Calculated properties

According to HSE06 hybrid DFT, H-containing C_Si complex near the SiO₂/4H-SiC(11-20) interface (4H-SiC side, 2.3 Å from interface no. 1) (remark: one site in one model; not checked against measurements) has a binding energy (positive if bound) relative to interstitial H 6.8 Å into the 4H-SiC (Fermi level at mid-gap of 4H-SiC) of 1.78 eV and a binding energy (positive if bound) relative to interstitial H 6.8 Å into the 4H-SiC (Fermi level at the CBM of 4H-SiC) of 1.15 eV.